DFT results

We ran PBE+D3(BJ) on Bi3SbTe6 [R3m] and found that its volume per atom is 33.1 Å^3/atom.
We ran HSEsol on ScPb2BiO6 [Amm2] (in the unit cell of ScPb2TaO6) and found that its calculated VBM–CBM gap is 0.72 eV.
When RuIr [P4/mmm] is calculated with PBEsol, the lattice constant a is 2.682 Å, the c-axis length is 3.805 Å, the theoretical density is 17.79 g/cm³, the mean nearest-neighbour distance is 2.682 Å, the shortest bond length from Ir to its first coordination sphere is 2.682 Å and the distance from iridium to the furthest atom in its first coordination sphere is 2.687 Å.
We ran r2SCAN on Cu3Ni [I4/mmm] (+2% [100] uniaxial strain, lateral dimensions fixed) and found that its mean carrier speed at the Fermi energy is 5.840 10⁵ m/s, its total energy per atom referenced to zero strain is 2.733 meV per atom and its uniaxial normal stress (compression negative) is 4.291 GPa.